Computed values

SCAN+rVV10 gives Na<sub>3</sub>Li<sub>2</sub>RuO<sub>4</sub> (space group C2, #5) (remark: doubtful: it includes the strain energy of another functional's geometry) an alloy formation enthalpy from the C2/m parent compounds Li<sub>5</sub>RuO<sub>4</sub> and Na<sub>5</sub>RuO<sub>4</sub> of 64.16 meV/atom.